Calculated properties

| formula | symmetry | case | functional | result |
|---|---|---|---|---|
| BiAgO2 | P63/mmc, #194 | - | HSE03 | calculated minimum direct band gap 2.501 eV |
| Al2PAs | R3m, #160 | - | MS2 | me* 0.33 mₑ |
| delta-WN | P-6m2 | +1.2% biaxial strain in the (0001) plane | PET-MAD-S 1.6 (machine-learned potential) | strain energy per atom 4.653 meV per atom; half-trace of the in-plane stress tensor (compression negative) 5.908 GPa |
| CdZn6Se3Te4 | R3m, #160 | - | Stillinger-Weber (force field) | bulk elastic modulus 64 GPa |
| MnNi3Al2 | P4/mmm, #123 | - | PET-OMat-S (machine-learned potential) | bulk elastic modulus 154 GPa |
| VFe7B4 | Cmm2, #35 | - | DFT (PBEsol) | average DOS within approximately ±0.4 eV of the Fermi level 0.961 states/eV per atom; spin polarization near the Fermi level 1.09 %; largest atomic spin magnetic moment 1.695 μ_B |
| Fe2Pt2PdNi3 | Pmm2, #25 | -4.5% uniaxial strain along [001] | r2SCAN meta-GGA | net spin moment 1.3 Bohr magnetons per atom |
| In3GaTe2Se2 | C2, #5 | -2.4% uniaxial strain along [001] | SevenNet-0 (machine-learned potential) | V/N 30 Å³/atom |